| formula | symmetry | system | method | remark | result |
|---|---|---|---|---|---|
| copper (Cu) | Fm3̄m, No. 225 | Pt solute atom at the (111) surface, unreconstructed stepped (332) surface, 11.7 Å wide terraces, close-packed B steps with triangular microfacets, one first-layer Cu at the step bottom replaced by Pt every 7.6 Å along the step | DFT-PBEsol | converged only to about 0.04 eV | work function minus that of the bare surface 0.06 eV |
| amorphous InGaZnO4 with 6.9 OH per nm² | - | band of the bend of OH bonded to Ga and In (the lower in wavenumber of 2 such; one mode per cell) at the reacting site before the step O-GaMe2* + H2O → O-GaMe(OH)* + CH4 (earlier: GaMe3 binds at O-H and loses Me as CH4), 1.2 nm² cell | rev-vdW-DF2 | such values missed their lab check in r2SCAN+rVV10; one small patch, and a learned potential made the glass | band position (harmonic approximation) 774 cm^-1 |
| reaction Ru(CH3C(CH2)CHC(CH2)CH2)(dmpd)* → Ru(dmpd)* + CH3C(CH2)CHC(CH2)CH2* on Ru(10-15) | - | dmpd: 2,4-dimethylpentadienyl | r2SCAN+rVV10//rev-vdW-DF2 | this method puts whole depositions too far uphill | reaction energy relative to isolated adsorbed species, without coadsorbate interactions -0.96 eV |
| amorphous In-Ga mixed oxide with a molar In-to-Ga ratio of 3:1 | - | In atom (bonded to 5 O; 3.67 Å from the defect) at an O vacancy holding two H (charge +2; as one H on metal and a hydroxyl; the missing O was bonded to 4 In; nearest metals In at 2.2 Å, In at 2.2 Å, In at 2.2 Å, In at 2.7 Å and In at 3.8 Å) | HSE06 on r2SCAN geometries | such values missed their lab check, which had only other elements; a learned potential made the glass | C_Q (e²qQ/h) of ¹¹⁵In 242 MHz |
| gas-phase dissociative ionization e⁻ + ScH(NMe2)2 → Sc(NMe2)2 + H⁺ + 2 e⁻ | - | - | PBE0-D3(BJ)//ωB97X-D3(BJ) | not checked against measurements | thermodynamic threshold (T = 0 K) 16.68 eV |
| W(110)/wz-Al₀.₆₇Sc₀.₃₃N(0001)/W(110) heterostructure under short-circuit conditions | - | 8 cation planes thick, ordered alloy with zigzag chains of the rarer cation, bcc W strained to fit the film, abrupt single-domain model, with 1/3 N added for each outermost cation at its top interface, polarized toward the top interface, planes counted from the interface that the polarization points away from | r2SCAN+rVV10 | not checked against measurements | average cation charge from Bader analysis in cation layer 7 2.22 e; average cation charge from Bader analysis in cation layer 8 2.14 e |
| a free-standing (111) film of 6 cation layers cut from polar orthorhombic (Pca21) ZrO2 | - | polar axis c, 1×2 cell, with 2 × (OH⁻ added on the positive face and H⁺ added on the negative face), doped with 2 Y for Zr and 1 O vacancy per 92 Å² cell, dopants in the outermost cation layer at the polarization's negative face | r2SCAN+rVV10 | not checked against measurements; includes a lasting rearrangement of the host; sensitive to the arrangement of H | dopant-induced shift in the vacuum-level step ΔE_vac (P+ surface minus P− surface) 0.40 eV |
| reaction SiH3N(CH3)2* → N(CH3)2* + SiH3* on Si-terminated CoSi2(111) precovered with 3.4 acac per nm² | - | 1.49 nm² cell, acac: acetylacetonate | optB88-vdW//rev-vdW-DF2 | the same calculation in rev-vdW-DF2 missed its lab check on clean surfaces' barriers; the layer has a lower arrangement that the search missed; the surface itself rearranges; counts from the reactant's rearranged layer; the top may be too high, as its layer is in a higher form than the reactant's | saddle-point energy with respect to the gaseous reactant 1.23 eV |
| wurtzite-type Al₀.₆₇Sc₀.₃₃N(0001) capacitor with Ti-terminated TiN(111) electrodes at zero bias | - | 8 cation planes thick, ordered alloy with zigzag chains of the rarer cation, rock-salt TiN strained to fit the film, single domain, with Al in place of the metal of the electrode's first plane at its top interface, polarized toward the top interface | r2SCAN+rVV10 | not checked against measurements | mean out-of-plane polar cation–anion displacement δz in the bulk crystal 0.50 Å |
| α-cristobalite SiO₂(101) slab bearing 4.9 single silanols (≡Si-OH) per square nanometer of surface | - | band of the rock of CH3 bonded to Si (mixed with the antisymmetric Si-C stretch of CH3 bonded to Si; the 2nd highest in wavenumber of 3 such; 2 modes per cell) at the reacting site before the step O-SiMe3* + WF6 → O-WF5* + SiMe3F (earlier: SiMe3(NMe2) binds at O-H and loses NMe2 as HNMe2), lateral cell size 1.6 nm² | r2SCAN+rVV10 | not checked against measurements | absolute IR intensity A per cell (E-field perpendicular to the surface) 0.3 km/mol |
| m-hafnia | - | Nb–Mg defect pair (NbHf–MgHf), charge -1, atom: Mg with 7 O at 2.05 to 2.44 Å, part of the defect | PBEsol ΔSCF on r2SCAN geometries | such values missed their lab check, which had only other elements; the frozen core may make Mg's shifts 10 to 20% too large | Mg 2p XPS chemical shift vs. Mg on the Hf site (q = -2) 0.36 eV |
| beta-Ga2O3 | C2/m | Ca on Ga's site next to Si on Ga's site, in its lowest form at each charge | DFT-HSE06 | not checked against measurements | transition level ε(1+/0) measured from the VBM 0.51 eV; ∂(ε(+1/0) − E_VBM)/∂P -7 meV/GPa; ∂(E_CBM − ε(+1/0))/∂P 53 meV/GPa |
| amorphous In-Ga mixed oxide with a molar In-to-Ga ratio of 2:1 | - | O atom (bonded to 3 In and 1 Ga; 3.96 Å from the defect) at interstitial H (charge -1; as a hydroxyl; nearest metals Ga at 2.4 Å, In at 2.5 Å, In at 2.7 Å, In at 2.9 Å and In at 3.0 Å) | HSE06 on r2SCAN geometries | such values missed their lab check; a learned potential made the glass; the structure isn't a minimum in HSE06; it may ionize in a larger cell; metals trap two of the electrons, and in HSE06 such forms are almost never as stable as charge +1 | C_Q(¹⁷O) 3.86 MHz |
| an O vacancy with added F near the interface of SiO2 on the polar faces of GaN | - | 1.4 Å into the amorphous SiO2 from interface 2, the N face, (000-1), of GaN against SiO2 | DFT-r2SCAN | one site in one model; one charge is only metastable; the same calculation in HSE06 missed its lab check | defect transition level (+1/0) above EV of GaN 3.21 eV |
| solution-phase reaction H₃PO₄ + HfF₃(NH₂) → NH₃ + P(O)(OH)₂(OHfF₃) (solvent: water) | - | in pure water, 1 M undissociated molecules, continuum solvation only | PBE0-D3(BJ)/SMD//B3LYP-D4 | checked against only a few measurements | Gibbs free energy of reaction at 25 °C -78.2 kJ/mol |
| otherwise clean GaAs(110) under −3.0% in-plane strain | - | reaction CH3* + H* → CH4(g) (recombinative desorption) at two bonded surface atoms (Ga-CH3 and As-H), 1.27 nm² slab cell | r2SCAN+rVV10 | - | ZPE contribution to the activation energy -0.07 eV; zero-point vibrational contribution to the energy of reaction to the separated products 0.03 eV |